Calculated properties

We ran r2SCAN+rVV10 on Mo3TeSe4S in P3m1 and found that its ΔE_f is -0.7 eV/atom.

We ran r2SCAN meta-GGA on orthorhombic MoN in Pnma, #62 and found that its ΔE_f is -0.5 eV/atom. As measured, MoN (phase not stated) has a formation enthalpy of -0.363 eV/atom.

When tetragonal Bi2MnO6 in P42/mnm, #136 is calculated with r2SCAN+U, the ΔE_f is -1.3 eV/atom.

We ran r2SCAN+D4 on orthorhombic AuAsTe in P212121, #19 and found that its ΔE_f is 0.0 eV/atom.

We ran r2SCAN meta-GGA on monoclinic Fe3Ti2O8 in C2/m, #12 and found that its ΔE_f is -2.3 eV/atom.

We ran r2SCAN+rVV10 on orthorhombic Li6AsTeI in Cmcm, #63 and found that its ΔE_f is -1.0 eV/atom.

When GdScWO6 in P2/c is calculated with r2SCAN+U, the ΔE_f is -3.2 eV/atom.

When tetragonal BiCdO2I in I4mm, #107 is calculated with r2SCAN+D4, the ΔE_f is -1.2 eV/atom.

We ran DFT (PBE) on hexagonal CaO2H2 in P63mc, #186 and found that its ΔE_f is -1.7 eV/atom. Experimentally, CaO2H2 (P-3m1) has a formation enthalpy of -987 kJ/mol, or -2.05 eV/atom (298 K).

When triclinic V3TeBr7 in P1, #1 is calculated with r2SCAN+U+rVV10, the ΔE_f is -0.9 eV/atom.

We ran r2SCAN meta-GGA on Au2TiAl in Fm-3m and found that its ΔE_f is -0.5 eV/atom.

When orthorhombic NbNBr in Pmmn, #59 is calculated with r2SCAN meta-GGA, the ΔE_f is -1.2 eV/atom.

When orthorhombic KAgO2 in Pmmm, #47 is calculated with r2SCAN meta-GGA, the ΔE_f is -0.8 eV/atom.

When tetragonal K2PbO2F2 in I4/mmm, #139 is calculated with r2SCAN+rVV10, the ΔE_f is -2.0 eV/atom.

When monoclinic CsPH2 in P21/m, #11 is calculated with r2SCAN meta-GGA, the ΔE_f is -0.4 eV/atom.

When orthorhombic K2ZnI4 in Cmcm, #63 is calculated with r2SCAN+rVV10, the ΔE_f is -1.2 eV/atom.